VSn2PtS8 (P2/m), [100] axis strained uniaxially by -2.4%; rev-vdW-DF2; net magnetization: 0.1 Bohr magnetons per atom
C20H14N2O8 (P-1), under 4 GPa pressure; r²SCAN+D3(BJ); volume change: -13.55 %